DFT results

Compound & Symmetry & Method & Result \\
\hline
trigonal Ra$_2$H$_2$S & P$\bar{3}$m1, #164 & DFT-HSE06 & computed E$_g$ 3.30 eV \\
orthorhombic Bi$_2$Y$_3$Te & Immm, #71 & r2SCAN+rVV10 & bulk modulus B 63 GPa \\
La5Si2Sb & I4/mcm & DFT-r2SCAN & total spin magnetic moment with spin-orbit coupling 2.12 μB per formula unit \\
tetragonal MoNb$_4$ & I4/m, #87 & DFT-r2SCAN & bulk modulus B 190 GPa \\
RaGdSi4N7 & P63mc & r2SCAN shifted to the HSE06 gap & energy at which direct absorption first reaches 1 per micrometre 4.81 eV; computed absorption onset energy minus bandgap 0.82 eV; energy at which direct absorption first reaches 10 per micrometre 5.17 eV; linear absorption coefficient (direct transitions, 589 nm) 0.00 per μm; ideal PCE at 0.5 μm absorber thickness (direct transitions only) 0.0 % \\
rhombohedral In$_2$DyTlCl$_6$ & R3, #146 & r2SCAN+rVV10 & m$_n$* parallel to the (001) plane 1.7 m0; electron m* (∥ c) 0.67 m0 \\
tetragonal Sn$_4$AgPd$_3$La$_2$ & P$\bar{4}$m2, #115 & DFT-r2SCAN & 5d-projected local density of states at the Fermi level per eV per lanthanum atom 0.69; 4f-projected local density of states at the Fermi level per eV per lanthanum atom 0.10; 4d-projected local density of states at the Fermi level per eV per palladium atom 0.23; 4d-projected local density of states at the Fermi level per eV per silver atom 0.070; 5s-projected local density of states at the Fermi level per eV per tin atom 0.055; 5p-projected local density of states at the Fermi level per eV per tin atom 0.40 \\
PdV2Te4 & I41/amd & r2SCAN+rVV10 & Fermi-level DOS including spin-orbit effects 0.40 per eV per atom \\
trigonal ScBaHO$_2$ & P3$_2$21, #154 & DFT-r2SCAN & m$_e$* 1.90 m0 \\
orthorhombic Al$_4$AgRhY$_2$ & Amm2, #38 & DFT-r2SCAN & average partial charge on yttrium by Bader partitioning 1.62 e; average partial charge on rhodium by Bader partitioning -3.47 e; average partial charge on silver by Bader partitioning -2.55 e; average partial charge on aluminum by Bader partitioning 0.70 e \\
rhombohedral BiPd$_8$Ca$_3$ & R3m, #160 & DFT-r2SCAN & bare Drude plasma energy 2.96 eV; lowest of the three principal unscreened plasma energies 2.59 eV; energy of the lowest plasmon mode 9.19 eV; negative of the ratio of the real to the imaginary part of the permittivity at 633 nm 0.25; absorptance averaged over the solar spectrum in the opaque limit 41 %; light transmittance τ$_v$ of a 10 nm layer 26 % \\
GaVO4 & Pnc2 & DFT-r2SCAN & electric field gradient (EFG) V$_{zz}$ at gallium nuclei -1.25 ×10²¹ V/m²; asymmetry parameter η of the Ga EFG tensor 0.47; unsigned quadrupole coupling constant (QCC) of Ga 5.17 MHz; highest Ga NQR frequency 2.68 MHz; electric field gradient (EFG) V$_{zz}$ at vanadium nuclei -6.42 ×10²¹ V/m²; asymmetry parameter η of the V EFG tensor 0.99 \\
Ca3MgO & Pm-3m & DFT-r2SCAN & real permittivity ε′ at 633 nm 3.2; imaginary part of the dielectric constant at a wavelength of 633 nm 10 \\
tetragonal Cu$_2$Lu$_2$O$_2$SeS & P4mm, #99 & DFT-r2SCAN & volume per atom 15.2 Å^3/atom \\
trigonal Mn$_2$CaRbI$_8$ & P$\bar{3}$, #147 & r2SCAN+U+rVV10 & unscreened plasma frequency 0.82 eV; v$_F$,rms 1.31 ×10⁵ m/s; product of resistivity and mean free path 105 ×10⁻¹⁶ Ω m²; minimum plasma energy ħω_p 0.65 eV; maximum plasma energy ħω_p 0.89 eV; ρλ along the most favorable axis 91.4 ×10⁻¹⁶ Ω m² \\
Sm2Pt6P3 & I41/amd & DFT-r2SCAN & interband part of Im ε(ω) at a photon energy of 3 eV 13; interband part of Im ε(ω) at a photon energy of 5 eV 9.0 \\